Computed values

compound & symmetry & functional & volume [Å^3/atom] \\
\hline
Sc$_3$Ga & No. 139 & PET-OMat-S (machine-learned potential) & 21.3 \\